Computed values

At the r2SCAN level, Ti substituting for Ni at the Σ9 (221)[1-10] symmetric tilt grain boundary in CsCl-type NiAl (one solute atom per 0.74 nm²) (remark: not checked against measurements) shows an energy change on moving the solute from a substitutional site in bulk NiAl to the most stable segregation site of -1.23 eV.